Calculated properties

Task: estimate the transition-state theory on r2SCAN+rVV10 with RPBE's prefactor result for a single Mo adatom at a B step (with a triangular microfacet) of fcc Co(111) (remark: this method missed its lab check on barriers; the adatom is metastable, as it's lower once it enters or rearranges the surface; functionals disagree on its spin; the prefactor is assumed, and may be tenfold off).
Answer: kex,down per path (T = 25 °C) 2e+10 s⁻¹ and kex,down per path (T = 100 °C) 5.4e+10 s⁻¹

Q: What does transition-state theory on RPBE with PBEsol's prefactor give for Zr adatom at a close-packed Rh(100) step (remark: the same calculation in r2SCAN+rVV10 missed its lab check on barriers; the prefactor is assumed, and may be tenfold off)?
A: The kex,down per path (T = 25 °C) is 0.12 s⁻¹, the kex,down per path (T = 100 °C) is 57 s⁻¹, the kex,down per path (T = 250 °C) is 61000 s⁻¹ and the kex,down per path (T = 400 °C) is 2.9e+06 s⁻¹.

Q: What does transition-state theory on r2SCAN+rVV10 give for a single Au adatom at a type-A step edge (square microfacet) of Ag(111) (remark: this method missed its lab check on barriers; the prefactor is assumed, and may be tenfold off)?
A: The kex,down per path (T = 25 °C) is 5e+08 s⁻¹, the kex,down per path (T = 100 °C) is 2.4e+09 s⁻¹, the kex,down per path (T = 250 °C) is 1.4e+10 s⁻¹ and the kex,down per path (T = 400 °C) is 3.7e+10 s⁻¹.

Q: What does transition-state theory on r2SCAN+rVV10 with PBEsol's prefactor give for an individual Pd adatom at the Pt(111) B-step with triangular microfacets (remark: this method missed its lab check on barriers; the slab's magnetism may be an artefact; the prefactor is assumed, and may be tenfold off)?
A: The kex,down per path (T = 25 °C) is 0.027 s⁻¹, the kex,down per path (T = 100 °C) is 16 s⁻¹, the kex,down per path (T = 250 °C) is 25000 s⁻¹ and the kex,down per path (T = 400 °C) is 1.5e+06 s⁻¹.

Task: estimate the transition-state theory on PBEsol with r2SCAN+rVV10's prefactor result for an individual Co adatom at the Ir(111) B-step with triangular microfacets (remark: the same calculation in r2SCAN+rVV10 missed its lab check on barriers; the prefactor is assumed, and may be tenfold off).
Answer: kex,down per path (T = 25 °C) 0.14 s⁻¹, kex,down per path (T = 100 °C) 62 s⁻¹, kex,down per path (T = 250 °C) 66000 s⁻¹ and kex,down per path (T = 400 °C) 3.1e+06 s⁻¹

Q: What does transition-state theory on r2SCAN+rVV10 with PBEsol's prefactor give for an individual Nb adatom at the Pd(111) B-step with triangular microfacets (remark: this method missed its lab check on barriers; the adatom is metastable, as it's lower once it enters or rearranges the surface; the slab's magnetism may be an artefact; the prefactor is assumed, and may be tenfold off; only a scale, as the barrier is under 3 kT)?
A: The kex,down per path (T = 250 °C) is 2.6e+11 s⁻¹ and the kex,down per path (T = 400 °C) is 4.8e+11 s⁻¹.

Q: What does transition-state theory on r2SCAN+rVV10 with PBEsol's prefactor give for a single Ni adatom at a B step (with a triangular microfacet) of Hf(0001) (remark: this method missed its lab check on barriers; the slab's magnetism may be an artefact; the prefactor is assumed, and may be tenfold off)?
A: The kex,down per path (T = 25 °C) is 550 s⁻¹, the kex,down per path (T = 100 °C) is 49000 s⁻¹, the kex,down per path (T = 250 °C) is 8.2e+06 s⁻¹ and the kex,down per path (T = 400 °C) is 1.4e+08 s⁻¹.